Simulation summary

Formula & Symmetry & System & Method & Remark & Net moment [μB/atom] \\
\hline
strontium copper fluoride Sr$_{2}$CuF$_{8}$ & No. 12 & - & DFT (PBEsol) & - & 0.09 \\
(11$\bar{2}$0) AlB2-type CrB$_{2}$ surface & - & 5.9 Å thick film & r2SCAN+rVV10 & - & 0.14 \\
Fe-Pt-Pd compound FePt$_{4}$Pd & No. 123 & (1 1 0) surface, 3.9 Å thick film & HISS & - & 0.67 \\
Co-Pt compound Co$_{4}$Pt$_{3}$ & No. 139 & (0 0 1) surface, 12.5 Å thick film & r2SCAN+rVV10 & - & 1.27 \\
Ce-Pt-Zn compound CePtZn & No. 62 & - & r2SCAN+SOC & doubtful & 0.18 \\
Co-Pt-Cu compound Co$_{3}$PtCu$_{3}$ & No. 160 & (11$\bar{2}$0) surface, 6.4 Å thick film & vdW-DF2 & - & 0.77 \\
rubidium copper manganese sulfide RbCuMnS$_{2}$ & No. 119 & - & DFT-LDA & - & 1.00 \\
Au-Ag-Sn compound Au$_{4}$AgSn & - & (010)-oriented film, ~13 Å thick, indexed on the ordered crystal's axes, outermost Au replaced by Co & DFT (PBEsol) & - & 0.31 \\
yttrium lutetium copper oxide YLuCu$_{4}$O$_{8}$ & No. 82 & - & MGGAC & - & 0.14 \\
VO$_{2}$(R) & - & - & PBEsol+SOC & - & 0.33 \\
Fe-Pt-Au compound FePt$_{2}$Au & No. 166 & (11$\bar{2}$0) surface, 5.5 Å thick film & DFT (PBEsol) & - & 0.94 \\
titanium tungsten cobalt germanide Ti$_{2}$WCo$_{3}$Ge$_{3}$ & No. 38 & (0 1 0) surface, 20.9 Å thick film & HSEsol & - & 0.44 \\
cerium bromide CeBr$_{3}$ & No. 176 & - & OFR2 & - & 0.25 \\
Ti-V-Ga compound Ti$_{4}$VGa$_{5}$ & No. 123 & (1 0 1) surface, 8.1 Å thick film & r2SCAN+D3(BJ)-ATM & doubtful & 0.27 \\
Cs2IrCl4I2 & I4/mmm, no. 139 & - & DFT-LDA & - & 0.07 \\
Ti-Fe-Ir compound Ti$_{2}$FeIr & No. 225 & (1 1 0) surface, 6.4 Å thick film & r2SCAN+SOC & doubtful & 0.11 \\